Formula; Symmetry; Functional; Formation enthalpy [eV per atom]
La3Rh9SiB5; P-62m; r2SCAN meta-GGA; -0.76
Cu₂GeO₃; Cm; HSE06 hybrid DFT; -1.06